Simulation summary

Calculations on Ga3AlAs2Bi2 [Cmm2] (on the lattice of Ga3AlAs2Sb2) with LAK (remark: doubtful: so small a gap may close between the k-points) yield a calculated electronic band gap of 0.08 eV.
With HSE06, we obtain for W3Fe5 [P4/mmm] a magnetization M of 1.40 μB/atom.
Calculations on Ba$_{2}$O$_{2}$SeTeZn$_{2}$ [P3m1] with SevenNet-0 (machine-learned potential) yield a Hill shear modulus of 18.48 GPa, a VRH Young's modulus of 49.12 GPa, a C$_{11}$ of 73.62 GPa, a C$_{12}$ of 39.60 GPa, a C$_{13}$ of 34.20 GPa and a C$_{33}$ of 68.88 GPa.
With PBEsol, we obtain for aluminum orthoniobate [I-4m2] a lowest optical phonon frequency at Γ (imaginary shown as negative) of 171.1 cm-1, an ε$_{∞}$ (isotropic average) of 4.991 and an isotropically averaged refractive index n(λ → ∞) of 2.234.
Calculations on Ni$_{3}$Si$_{2}$Y [Cmmm] with r2SCAN-L yield an electronic density of states near the Fermi level (within about 0.2 eV) of 0.598 states/eV per atom.
With MN12-SX, we obtain for ordered AlP$_{0.75}$As$_{0.25}$ [P-4m2] (uniaxially strained by +1.6% along [100], zero transverse strain) a calculated electronic band gap of 2.13 eV.
With r²SCAN, we obtain for barium nickel trioxide [P6$_{3}$mc] ((0001) biaxial strain, ε = +1%) (remark: doubtful) a lowest optical phonon frequency at Γ (imaginary shown as negative) of 27.23 cm-1, an ε$_{∞}$ (isotropic average) of 5.484 and an isotropically averaged refractive index n(λ → ∞) of 2.342.
With N12, we obtain for Ag$_{2}$ZnZr$_{2}$ [I4/mmm] a calculated electronic band gap of 0.00 eV.
With PBEsol, we obtain for LaMnFeSn2 [I-4m2] (remark: not the ground state) a mean atomic volume of 21.4 Å^3/atom.
With SCAN, we obtain for Cr$_{4}$NbTi [F-43m] a calculated electronic band gap of 0.00 eV.
Calculations on Sc2O2Se [P-3m1] with rSCAN yield a hole effective mass (harmonic mean over directions) of 0.502 m_0.
With PBEsol, we obtain for Co2FeSn3 [Cmmm] (remark: not the ground state) a magnetization M of 0.24 μB/atom.
With r²SCAN, we obtain for As$_{2}$CdLi$_{2}$Mg [P-4m2] a max. Γ phonon freq. (computed cell) of 372.1 cm-1.
Calculations on Al$_{5}$AsN$_{2}$P$_{2}$ [Imm2] with r2SCANh yield a calculated electronic band gap of 1.99 eV.
With r²SCAN, we obtain for CuMgNiSc [F-43m] a mean atomic volume of 15.3 Å^3/atom.
With optB86b-vdW, we obtain for AgBaCuO$_{2}$ [C2/c] a calculated electronic band gap of 1.82 eV.